We ran r2SCAN on AgAlS<sub>2</sub>(11-20) [P3m1, no. 156] (5.2 Å thin film) and found that its ionization potential is 5.63 eV.

When the (100) surface of ScTaO4 [I-4m2] (5.9 Å film) is calculated with HSE06, the ionization potential is 7.25 eV.